Q: What does HISS give for an O self-interstitial (O(i)) in monoclinic HfO2 (space group P21/c, monoclinic) (net spin 0 μB at charge 0 and 1 μB at charge -1) (remark: one charge is never the lowest (negative U))?
A: The generalised configuration coordinate offset ΔQ between the 0 and -1 charge states is 6.54 amu^½ Å and the largest atomic displacement between the 0 and -1 charge states is 1.03 Å.

Q: What does r2SCAN+rVV10//rev-vdW-DF2 give for CH3NCH adsorbed on Cu(111) (remark: the same calculation in rev-vdW-DF2 missed its lab check)?
A: The ΔE_f (vs. CH4(g), NH3(g), H2(g)) is 3.03 eV.

Q: What does transition-state theory on ωB97M-V//r2SCAN+rVV10 give for the reaction RuCpEt(CO)2 → Ru(C5H5)Et(CO)* + CO (RuCpEt(CO)2 = dicarbonyl(cyclopentadienyl)(ethyl)ruthenium) on amorphous Si3N4, surface groups: 4.3 NH2/nm² + 4.3 NH/nm² (1.16 nm² cell, gas at 10 Pa) (remark: r2SCAN+rVV10 missed its lab check on sticking probabilities; an approximate top, which may be no true saddle; its edge-sharing tetrahedra may be unusually reactive; one patch of a glass that a learned potential made; the slab has a lower form; with estimated vibrations)?
A: The log10(net TOF / s⁻¹) at 150 °C, without competing reactions is -14.9, the log10(net TOF / s⁻¹) at 250 °C, without competing reactions is -12.2, the log10(net TOF / s⁻¹) at 350 °C, without competing reactions is -10.3 and the log10(net TOF / s⁻¹) at 450 °C, without competing reactions is -8.9.

Q: What does HSE06 hybrid DFT give for free-standing phosphorene monolayer with C at one P site?
A: The thermodynamically stable charge state with the Fermi level at mid-gap is 0.00 e, the stable charge state, max. is 0.00 e and the most negative thermodynamically stable charge is -1 e.

Q: What does HSE06 on r2SCAN geometries give for interstitial Mo diffusion in tantalum nitride (Ta2N) (space group P-31m, trigonal) (remark: not checked against measurements; a lower, disordered structure isn't counted; a hybrid on so coarse a k-mesh is unreliable in a metal)?
A: The barrier to migration parallel to the (001) plane is 1.01 eV.

Task: estimate the r2SCAN+rVV10 result for the reaction W(CO)6 → W(CO)5* + CO at a full inhibitor layer of (dimethylamino)trimethylsilane (bound by SiMe3(NMe2) + H* → SiC3H9* + C2H7N; 2.7 per nm²) on amorphous Al2O3 with 7.2 OH per nm² (1.11 nm² cell) (remark: one patch of a glass that a learned potential made; the slab has a lower form).
Answer: reacting W-O distance at the transition state 2.62 Å and reacting W-C distance at the transition state 2.73 Å

Q: What does r2SCAN meta-GGA give for an In atom (with a share of the trapped electrons; neighbours O at 2.18, 2.22, 2.34, 2.35 and 2.51 Å; nearest metal Ga at 3.11 Å; 2.2 Å from the defect) at an O vacancy holding one H (charge -1; as H on metal; the missing O was bonded to 1 In and 2 Ga; nearest metals Ga at 1.9 Å, Ga at 2.0 Å, In at 2.2 Å, In at 3.1 Å and Ga at 3.2 Å) in amorphous In-Ga oxide (In:Ga = 1:1) (remark: not checked against measurements; a learned potential made the glass; it may ionize in a larger cell; metals trap two of the electrons, and in HSE06 such forms are almost never as stable as charge +1; without the cell's charged background, about 0.2 eV higher per unit of positive charge; with the core hole its sign may differ)?
A: The initial-state In 1s core-level shift (CLS) from the mean In binding energy in the defect-free film is 0.24 eV and the In 1s BE shift (initial state only, same atom, defective minus pristine) is 0.03 eV.

Q: What does scalar-relativistic LDA give for an isolated pair of neutral Be and Ar atoms (lowest electronic state found, relative to the separate atoms) (remark: not checked against measurements)?
A: The E_int at R = 0.7 Å is 96.49 eV, the E_int at R = 0.8 Å is 65.04 eV, the E_int at R = 0.9 Å is 43.05 eV, the E_int at R = 1 Å is 28.05 eV, the E_int at R = 1.1 Å is 18.19 eV and the E_int at R = 1.2 Å is 11.86 eV.

Task: estimate the DFT-LDA result for Ce-substituted Pca2₁ Hf0.5Zr0.5O2, 6.25% of cation sites ((111) film at -2% biaxial strain, one quasi-random Hf15Zr15Ce2O64 cell, uniform polarization reversal with the polar and spacer layers swapping roles) (remark: not checked against measurements).
Answer: transition-state energy for polarization switching, relative to the initial polar state 30.4 meV per formula unit, energy difference between the reversed and initial states at fixed dopant positions -1.1 meV per formula unit and half the switched polarization along c 56.0 μC cm⁻²

Task: estimate the DFT (PBEsol) result for the band of the Si-H stretch of SiH bonded to three Si (5 modes per cell) at the reacting site before the step Si-H* + MoO2Cl2 → Si-MoO2Cl* + HCl on (110) face of silicon with one hydrogen atom chemisorbed on each outermost atom (1.3 nm² cell).
Answer: mean bond length ⟨r⟩ of the stretching bonds 1.508 Å

Task: estimate the DFT (PBEsol) result for wurtzite Ga0.75Sc0.25N with charge-compensating vacancies on 4.17% of cation sites and 4.17% of N sites (stress-free, one quasi-random Ga34Sc12N46 cell, single domain) (remark: not checked against measurements).
Answer: C11 237 GPa, C12 101 GPa, C13 84 GPa, C33 231 GPa and C44 58 GPa

Task: estimate the r2SCAN meta-GGA result for Pt (space group Fm-3m, cubic) (in shear on (110) along [001], other stresses relaxed) (remark: a lower, probably false magnetic state was set aside).
Answer: modulus of rigidity at low strain 51 GPa

Q: What does HSE06 on r2SCAN geometries give for an O atom (bonded to 2 In and 2 Zn; to 3 In and 2 Zn without the defect; 3.20 Å from the defect) at an O vacancy holding one H (charge +1; as H on metal; the missing O was bonded to 4 In; nearest metals In at 2.1 Å, In at 2.2 Å, In at 2.8 Å, Zn at 3.2 Å and In at 3.2 Å) in a-In-Zn-O (cation ratio In:Zn = 1:1) (remark: such values missed their lab check; a learned potential made the glass; includes a lasting rearrangement of the glass)?
A: The ¹⁷O quadrupolar coupling constant C_Q is 5.05 MHz.

Task: estimate the transition-state theory with Eckart tunneling on ωB97M-V//ωB97X-D3(BJ) result for the gas-phase silylation SiH(N(CH3)2)3 + SiH4 → CH3N(CH3)Si(N(CH3)2)(SiH3)N(CH3)CH3 + H2 (remark: not checked against measurements).
Answer: base-10 logarithm of the limiting high-pressure rate constant k_∞ in cm³ molecule⁻¹ s⁻¹ at 100 °C -53.6, base-10 logarithm of the limiting high-pressure rate constant k_∞ in cm³ molecule⁻¹ s⁻¹ at 200 °C -45.4, base-10 logarithm of the limiting high-pressure rate constant k_∞ in cm³ molecule⁻¹ s⁻¹ at 300 °C -39.9 and base-10 logarithm of the limiting high-pressure rate constant k_∞ in cm³ molecule⁻¹ s⁻¹ at 400 °C -35.9

Q: What does ωB97M-V//ωB97X-D3(BJ) give for gaseous HfEt(NMe2)2 (name: bis(dimethylamido)(ethyl)hafnium)?
A: The Hf(5d) character of the hole left by vertical ionisation is 64 %, the Hf(6s) character of the hole left by vertical ionisation is 30 % and the RMS radius of the vertically ionized orbital is 1.7 Å.

Task: estimate the optB86b-vdW on r2SCAN geometries result for Li diffusion via vacancies in Ru-Al compound RuAl (space group Pm-3m, cubic) (on Al's site, paired with a vacancy of Al) (remark: not checked against measurements; a structure wasn't relaxed in its final electronic state; the vacancy wasn't relaxed in its final electronic state).
Answer: solute–vacancy binding energy (positive = attractive) 0.26 eV

Task: estimate the HSE06-D3(BJ)//r2SCAN+rVV10 result for the reaction O-H* + SiHCl3 → O-SiHCl2* + HCl (first ligand exchange) on amorphous InGaZnO4 with 6.9 OH per nm² (1.16 nm² cell) (remark: one patch of a glass that a learned potential made).
Answer: vacuum-aligned lowest empty level of the slab after reaction and purge of any gaseous product -3.82 eV

Task: estimate the r2SCAN-D4//rev-vdW-DF2 result for solid Sn4(C5H2F6O4)2 (C5H2F6O4 has SMILES [O-]C([O-])(CC([O-])([O-])C(F)(F)F)C(F)(F)F) (molecular crystal, space group I41/a, 2 formula units per primitive cell) (remark: the same calculation in rev-vdW-DF2 missed its lab check on differences between like compounds).
Answer: static energy of sublimation ΔE_sub, phonons and molecular vibrations excluded 131.0 kJ/mol, enthalpy of sublimation at 298 K, estimated as the static sublimation energy minus 2RT 126.0 kJ/mol and change in D4 dispersion energy on sublimation (static, gas minus crystal) 83.0 kJ/mol

Task: estimate the DD-PBE0 on r2SCAN geometries result for an extra Ga atom in fluorosilicate glass (SiOF) with 7% F (charge +2, Fermi level at mid-gap, mean over cells' lowest sites) (remark: not checked against measurements; the glass is a bond-switching model).
Answer: incorporation energy relative to an isolated Ga atom 0.53 eV

Q: What does B2GP-PLYP-D3(BJ)//ωB97X-D3(BJ) give for the TiOCl + Cl channel of gas-phase TiOCl2 dissociation (remark: not checked against measurements)?
A: The 0 K bond dissociation energy is 4.73 eV.

Q: What does transition-state theory on RPBE with r2SCAN+rVV10's prefactor give for a single Ir adatom on Ir(111) with 25% of the surface-layer atoms replaced by Ru (remark: not checked against measurements; the added element's arrangement is assumed)?
A: The single-path hopping rate in the most favorable direction at 25 °C is 250000 s⁻¹, the single-path hopping rate in the most favorable direction at 100 °C is 6.3e+06 s⁻¹, the single-path hopping rate in the most favorable direction at 250 °C is 2.5e+08 s⁻¹ and the single-path hopping rate in the most favorable direction at 400 °C is 1.9e+09 s⁻¹.

Q: What does DFT (PBEsol) give for the bcc Mo(110) / 6 atomic planes of rock-salt TiN(001) / bcc Mo(110) junction (listed from the bottom up, matched at 7:5:7 surface cells, strained by up to 2.6%, each crystal's close-packed rows turned from the last one's by 9° then 9°) (remark: the same calculation in r2SCAN missed its lab check; an idealized interface)?
A: The interfacial adhesion energy of the top Mo on TiN is 2.89 J m⁻².

Q: What does DFT (PBEsol) give for randomly distributed substitutional Ti on Al sites in Al-Ti compound Al2Ti (space group Cmmm, orthorhombic) (6.2 per 100 lattice sites, or 9% of the Al sites)?
A: The atomic RMSD from ideal lattice sites is 0.04 Å and the largest principal strain against the perfect crystal at equal volume (in any cell, uncertain by up to 2 points) is 0.8 %.

Task: estimate the r2SCAN+rVV10//rev-vdW-DF2 result for Al3Sc(111) slab with Al/Sc termination and an OH adsorbate layer (1.16 nm² cell) (remark: not checked against measurements; the surface itself rearranges).
Answer: integral formation energy per adsorbate at 14.6 nm⁻², H2O(g)/H2(g) references -1.45 eV